crystal	space group	system	functional	remark	result
plumbous iodide	-	two-dimensional structure	MACE-MPA-0 (machine-learned potential)	-	mean 2D Young's modulus 13.67 N/m
TiTa2Nb2N5	C2/m	-	GGA-PBEsol	-	lattice parameter a 9.764 Å; lattice parameter b 4.317 Å; unit-cell edge length c 6.873 Å; ρ 10.73 g/cc; mean nearest-neighbor separation 2.126 Å; conventional unit cell angle β 134.7 deg
BC2N	Pmm2	neutral nitrogen on the boron site (N_B), 32-atom simulation cell	GGA-PBE	-	theoretical energy separation between the highest filled and lowest empty states 0.000 eV
thortveitite-type Mg2As2O7	C2/m	(110) surface, 10.3 Å film	MACE-MPA-0 (machine-learned potential)	-	surface energy 0.4 J m⁻²
MgHg2	C2/m	(001) slab, film 13.5 angstroms in thickness	MACE-MPA-0 (machine-learned potential)	doubtful: the cells may differ in a second way, such as a distortion that only some of them made, so their differences needn't come from the stated change	surface energy 0.4 J m⁻²
ordered Sc0.75In0.25N	C2/m	(010) slab, film 8.0 angstroms in thickness	GGA-PBEsol	-	mean nearest-neighbor separation 2.142 Å; film thickness t from the outermost nuclear positions 6.394 Å; closest atom–atom distance 2.043 Å
MgZnO2	P3m1	(11-20) surface, 4.9 Å film	GGA-PBE	-	surface energy 1.1 J m⁻²
MgS2	R-3m	-	HSE	-	theoretical lowest direct bandgap 2.229 eV